First-principles data

* Sr<sub>2</sub>TeI<sub>2</sub> (P-3m1), (0001) plane strained biaxially by +2%, remaining dimensions unchanged: B1WC calculated band gap 3.72 eV
* Ta<sub>4</sub>SiC<sub>2</sub>Sb (P-6m2): DFT (LDA) enthalpy of formation -0.50 eV/atom